DFT results

r²SCAN with semicore states gives an O atom (bonded to 2 In, 1 Ga and 1 Zn at 1.89 to 2.40 Å) in low-density a-InGaZnO4 model with ρ = 4.75 g·cm⁻³ (pristine structure from quench run 1) (remark: such values missed their lab check; a learned potential made the glass) an oxygen-17 quadrupolar coupling C_Q of -2.91 MHz.